DFT results

TASK run on Si dangling bond with C, C, N back bonds plus an extra S, near the interface of nitrided SiO2 and 4H-SiC(11-20), 0.7 Å deep in the 4H-SiC, measured from interface 2 (remark: one site in one model; one charge is only metastable; a lower structure may be missing; the same calculation in HSE06 missed its lab check) finished: transition level above valence band of 4H-SiC (+1/0) = -0.55 eV